Crystal  Symmetry  Case  Method  Surface energy [J/m2]
Ni1 Zr2(101) slab  I4/mcm, tetragonal  6.0 Å film  PBEsol  1.96
Cl6 Cs2 Ta1(111) slab  Fm3̄m, cubic  12.3 Å film  PBE  0.06